Computed values

Compound	System	Method	Remark	Result
bare Mo(110)	reaction CoCp(CO)2 → Co(C5H5)(CO)* + CO* (CoCp(CO)2 = dicarbonyl(cyclopentadienyl)cobalt), 1.12 nm² cell	r2SCAN+rVV10	this method missed its lab check on barriers; a structure isn't fully relaxed; the adsorbed molecule has a nearly broken bond	activation barrier relative to the adsorbed state 0.55 eV
bare Co(0001)	reaction Hf(OiPr)4 → Hf(OiPr)3* + OiPr* (Hf(OiPr)4 = tetraisopropoxohafnium), 1.47 nm² cell	RPBE//r2SCAN+rVV10	r2SCAN+rVV10 missed its lab check on barriers	activation barrier relative to the adsorbed state 0.59 eV; transition-state energy referenced to the reactants at infinite separation 1.73 eV